First-principles data

With optB88-vdW, we obtain for a neutral Pt-on-Zn antisite (12-fold site) in Pt5Zn6 in Immm, No. 71 (33-atom cell, Zn-rich) (remark: doubtful: it includes the strain energy of another functional's geometry) an E_form of 2.2 eV.
Calculations on a neutral P vacancy (site 2 of 4) in Ta3NbP4 in Pmm2 (32-atom cell, from the pure elements) with GAM (remark: doubtful: it includes the strain energy of another functional's geometry) yield an E_form of 4.1 eV.
Calculations on neutral interstitial K in Rb2KTeH in P4/mmm, No. 123 (40-atom cell, from the pure elements) with HSE (remark: doubtful: it includes the strain energy of another functional's geometry) yield an E_form of 2.8 eV.
With SevenNet-l3i5 (machine-learned potential), we obtain for a neutral Bi-on-Sr antisite in Sr2Bi2O2Te3 in C2/m (27-atom cell, from the pure elements) an E_form of 3.9 eV.
With vdW-DF-C09, we obtain for a neutral vanadium-site vacancy (8-fold site) in V3Au2 in I4/mmm, No. 139 (25-atom cell, Au-rich) (remark: doubtful: it includes the strain energy of another functional's geometry) an E_form of 2.7 eV.
With HSE, we obtain for a neutral As-on-P antisite (site 3 of 3) in Ga3Al3P5As in P2, No. 3 (24-atom cell, from the pure elements) (remark: doubtful: it includes the strain energy of another functional's geometry) an E_form of 0.2 eV.
Calculations on a neutral Pt-site vacancy (next to 4 In, 6 Pd and 2 Pt) in PtPdIn in C2/m, No. 12 (36-atom cell, from the pure elements) with r²SCAN yield an E_form of 0.9 eV.
With PET-OMat-S (machine-learned potential), we obtain for neutral interstitial Al in YNi2Al2 in I4/mmm, No. 139 (30-atom cell, from the pure elements) an E_form of 2.0 eV.
Calculations on a neutral Si-site vacancy (site 1 of 5) in Zr2Ti6Si7Ge in Cm, No. 8 (32-atom cell, from the pure elements) with MACE-MPA-0 (machine-learned potential) yield an E_form of 2.2 eV.
Calculations on a neutral N interstitial in Hf3GaC2 in P63/mmc (36-atom cell, from the pure elements) with r²SCAN yield an E_form of -0.6 eV.
Calculations on a neutral P-site vacancy in MnPdP in P4/nmm, No. 129 (24-atom cell, from the pure elements) with TM (remark: doubtful: it includes the strain energy of another functional's geometry) yield an E_form of 3.2 eV.
With HSE06+D3(BJ), we obtain for a neutral Te-site vacancy (site 1 of 5) in PtSeTe in P3m1, No. 156 (45-atom cell, from the pure elements) (remark: doubtful: it includes the strain energy of another functional's geometry) an E_form of 2.5 eV.